[DFT (PBEsol)] RuAl₂ [Cmcm]: density of states within about 0.2 eV of the Fermi level = 0.370 states/eV per atom, shear modulus (Hill average) = 95.80 GPa, Young's modulus (Hill average) = 243.1 GPa, energy relative to the Fddd structure = 87.02 meV/atom, Poisson's ratio (Hill average) = 0.269, longitudinal speed of sound in a polycrystal = 6.959 km/s
[r2SCAN+D3(BJ)] RbPaF₆ [Cmme]: longest distance from F to its first shell of neighbours = 2.631 Å
[r2SCAN+D3(BJ)] C10H10Cl4N2Pt [C2/m], at 3 GPa: calculated smallest direct gap = 1.150 eV
[HSEsol] Fe₁₃Ge₃ [Pm-3m], uniaxially strained by -1.5% along [110]: calculated band gap = 0.00 eV
[SevenNet-0 (machine-learned potential)] Hf₄MgN₂O [P-6m2]: volume = 15.0 Å³ per atom
[DFT (PBEsol)] Ta₅Ni [P6₃/mmc] (remark: doubtful): extinction coefficient at 589 nm = 3.885, extinction coefficient at 193 nm = 2.912
[HSE06+D3] C₆H₆INO [P2₁], 1 GPa: volume = 10.8 Å³ per atom
[DFT (PBEsol)] rock-salt LiBr [Fm-3m]: mean electronic relative permittivity = 3.573, long-wavelength refractive index (mean over directions) = 1.890, birefringence (extraordinary less ordinary index) = 0.000 [expt.: electronic permittivity 3.2 (square of refractive index), refractive index 1.781 (cubic, at 750 nm)]